* CsHgFCl2 [P21/m], (010) surface, 9.0 Å film: SevenNet-l3i5 (machine-learned potential) (remark: doubtful: the cells may differ in a second way, such as a distortion that only some of them made, so their differences needn't come from the stated change) surface energy per unit area 0.06 J/m²
* PdScSi(112̄0) slab [P6̄m2, #187], thickness t = 8.4 Å: DFT-r2SCAN surface energy per unit area 1.76 J/m²